[DFT-LDA] hexagonal Re7Ir (space group P-6m2, hexagonal): TDDFT reflectance at 58.4 nm = 46.3 %, TDDFT reflectance at 30.4 nm = 0.23 %, 1/α at 58.4 nm (TDDFT) = 4.0 nm, 1/α at 30.4 nm (TDDFT) = 29.0 nm
[r²SCAN+rVV10] ThPtHg (space group P-6m2): heat of formation = -0.77 eV/atom
[DFT (r2SCAN)] Sr3PbHf4Ge4O20 (space group P2): computed band gap = 4.36 eV
[HSE06+D3] In2GaAsS3 (space group P3m1): computed Eg^dir = 1.60 eV, computed band-gap energy (incl. SOC) = 1.49 eV, crystal density = 4.89 g/cc, decomposition energy (negative if stable) = 22 meV per atom
[DFT (r2SCAN)] orthorhombic Cs4Zn2PbSn (space group Pmmn, orthorhombic), (201)-oriented surface: surface energy γ = 0.23 J/m²
[DFT (r2SCAN)] orthorhombic HfSnO4 (space group Pmc21, orthorhombic), (001)-oriented surface: surface energy γ = 1.00 J/m²
[DFT (r2SCAN)] hexagonal ScMg2AlB8 (space group P6/mmm, hexagonal): elastic shear modulus = 137 GPa, E-modulus = 325 GPa
[DFT (r2SCAN)] orthorhombic MoIrPt (space group Imm2, orthorhombic): crystal density = 17.99 g/cc, crystal binding energy relative to isolated atoms = 6.45 eV/atom, DOS at the Fermi level = 0.606 per eV per atom